We ran transition-state theory on optB88-vdW//r2SCAN+rVV10 on the reaction O-H* + MoCl5 → O-MoCl4* + HCl at a full inhibitor layer of ethanol (bound by EtOH + OH* → C2H5O* + H2O; 3.4 per nm²) on amorphous SiO2 with 4.1 OH/nm² (1.45 nm² surface unit cell, gas-phase pressure of 10 Pa) (remark: not checked against measurements; one patch of a glass that a learned potential made; the slab has a lower form; with estimated vibrations) and found that its log10 of the rate constant of the reaction from the adsorbed state in s⁻¹ (400 °C) is -1.4.
We ran PBE0-D3(BJ)//ωB97X-D3(BJ) on gaseous HfCl3(NC4H8) (name: trichloro(pyrrolidino)hafnium) (remark: not checked against measurements) and found that its vertical ionization energy is 8.81 eV, its adiabatic ionization energy is 8.09 eV, its adiabatic electron affinity is 0.57 eV and its anion vertical detachment energy is 1.65 eV.
We ran DD-RSH-CAM on the zinc interstitial (Zn_i) in wurtzite beryllium monoxide (remark: the guest may have taken a host atom's site) and found that its distance from the Zn atom to its nearest neighbour, O (charge +1) is 1.86 Å and its distance from the Zn atom to its nearest neighbour, O (charge 0) is 1.89 Å.
When the initial uptake of (cyclopentadienyl)tris(dimethylamido)hafnium after the inhibitor acetic acid (100 Pa; a full layer wherever it stays) on bare W(110) vs. a-SiO2 (4.1 OH/nm²) (precursor pressure at the surface 10 Pa) is calculated with transition-state theory on r2SCAN+rVV10 (no better than guessing on published processes) (remark: this method missed its lab check on sticking probabilities; first steps on ideal surfaces, not a film's selectivity; one patch of a glass that a learned potential made; the slab has a lower form; this approach missed its lab check on selectivity; uptake on SiO2 may be too low; uptake on W(110) is rough), the log10 of the uptake rate on W(110) over that on SiO2 (150 °C) is -43.0 and the log10 of the uptake rate on W(110) over that on SiO2 (250 °C) is -35.2.